## Ti2CoIrAs2 (No. 6)
HSE06 results
calculated minimum vertical gap between the valence and conduction bands: 1.63 eV
calculated electronic band gap Eg with SOC included: 1.31 eV
calculated minimum direct band gap with spin-orbit coupling: 1.54 eV

## Cs5AtCl4 (No. 87)
HSE06 results
calculated minimum vertical gap between the valence and conduction bands: 4.70 eV
calculated electronic band gap Eg with SOC included: 4.05 eV
calculated minimum direct band gap with spin-orbit coupling: 4.05 eV

## Rb2ZrAs2 (Ibam)
r²SCAN+rVV10 results
calculated minimum vertical gap between the valence and conduction bands: 0.92 eV

## Cs2PtTeSe (No. 44)
r²SCAN+rVV10 results
calculated minimum vertical gap between the valence and conduction bands: 1.72 eV
calculated electronic band gap Eg with SOC included: 1.11 eV

## Ag2Rh3O8 (C2/m)
HSE06 results
calculated minimum vertical gap between the valence and conduction bands: 0.16 eV

## Cs2LiCrH6 (No. 164)
HSE06 results
calculated minimum vertical gap between the valence and conduction bands: 4.80 eV

## YbTc2O8 (No. 164)
HSE06 results
calculated minimum vertical gap between the valence and conduction bands: 0.71 eV

## Li5BiO5 (No. 12)
r2SCAN results
calculated minimum vertical gap between the valence and conduction bands: 2.52 eV
calculated electronic band gap Eg with SOC included: 2.16 eV

## SrSn2Se3 (No. 71)
r²SCAN+rVV10 results
calculated minimum vertical gap between the valence and conduction bands: 0.88 eV
calculated electronic band gap Eg with SOC included: 0.67 eV

## PbSn(AsO4)2 (No. 12)
HSE06 results
calculated minimum vertical gap between the valence and conduction bands: 4.76 eV
calculated electronic band gap Eg with SOC included: 4.32 eV
calculated minimum direct band gap with spin-orbit coupling: 4.65 eV

## Ba3OsO6 (P-1)
HSE06 results
calculated minimum vertical gap between the valence and conduction bands: 1.06 eV

## Y2Te2S (No. 72)
r²SCAN+rVV10 results
calculated minimum vertical gap between the valence and conduction bands: 0.98 eV
calculated electronic band gap Eg with SOC included: 0.14 eV

## AgFeF4 (No. 63)
HSE06 results
calculated minimum vertical gap between the valence and conduction bands: 3.35 eV

## NiTi2O5 (No. 63)
GW (G₀W₀@r²SCAN) results
calculated minimum vertical gap between the valence and conduction bands: 2.57 eV
calculated electronic band gap Eg with SOC included: 2.56 eV
renormalisation factor Z at the valence-band maximum: 0.67
QP renormalization factor Z_CBM: 0.71

## GaSBr (Pmn21)
HSE06 results
calculated minimum vertical gap between the valence and conduction bands: 3.36 eV
calculated electronic band gap Eg with SOC included: 3.30 eV

## SrLaAsS (No. 160)
HSE06 results
calculated minimum vertical gap between the valence and conduction bands: 1.59 eV
calculated electronic band gap Eg with SOC included: 1.19 eV

## Ba2CuO2F (No. 166)
HSE06 results
calculated minimum vertical gap between the valence and conduction bands: 3.86 eV
calculated electronic band gap Eg with SOC included: 3.83 eV

## K2GeOS2 (C2/m)
HSE06 results
calculated minimum vertical gap between the valence and conduction bands: 4.26 eV
calculated electronic band gap Eg with SOC included: 4.13 eV

## CoTiTaO6 (No. 102)
HSE06 results
calculated minimum vertical gap between the valence and conduction bands: 2.79 eV
calculated electronic band gap Eg with SOC included: 2.79 eV

## CsNa2TiBr6 (P1)
HSE06 results
calculated minimum vertical gap between the valence and conduction bands: 2.66 eV

## LiEuGdSe3 (No. 12)
HSE06 results
calculated minimum vertical gap between the valence and conduction bands: 0.97 eV

## CuPuCl4 (No. 15)
r²SCAN+rVV10 results
calculated minimum vertical gap between the valence and conduction bands: 0.96 eV
calculated electronic band gap Eg with SOC included: 0.75 eV

## Pd3PtSe4 (P42/m)
HSE06 results
calculated minimum vertical gap between the valence and conduction bands: 0.83 eV
calculated electronic band gap Eg with SOC included: 0.31 eV
calculated minimum direct band gap with spin-orbit coupling: 0.75 eV

## Sr2Sn(OH)8 (P21/c)
HSE06 results
calculated minimum vertical gap between the valence and conduction bands: 5.85 eV
calculated electronic band gap Eg with SOC included: 5.74 eV
calculated minimum direct band gap with spin-orbit coupling: 5.85 eV

## CsSr4(BO3)3 (No. 40)
r2SCAN results
calculated minimum vertical gap between the valence and conduction bands: 5.34 eV

## BiHP4O12 (No. 2)
HSE06 results
calculated minimum vertical gap between the valence and conduction bands: 6.72 eV
calculated electronic band gap Eg with SOC included: 5.54 eV
calculated minimum direct band gap with spin-orbit coupling: 5.58 eV

## Rb3Ag2CoF9 (No. 12)
HSE06 results
calculated minimum vertical gap between the valence and conduction bands: 0.28 eV

## Na4BaCu3F12 (Im-3)
r²SCAN+U results
calculated minimum vertical gap between the valence and conduction bands: 4.22 eV

## CsCeTe2 (No. 194)
HSE06 results
calculated minimum vertical gap between the valence and conduction bands: 2.28 eV

## KCo(SO4)2 (No. 12)
HSE06 results
calculated minimum vertical gap between the valence and conduction bands: 2.49 eV

## Rb4Mn3Cl10 (I4/mmm)
r²SCAN+U+rVV10 results
calculated minimum vertical gap between the valence and conduction bands: 4.75 eV

## C10H5Ag2N3O4 (No. 9)
HSE06 results
calculated minimum vertical gap between the valence and conduction bands: 3.30 eV
calculated electronic band gap Eg with SOC included: 3.23 eV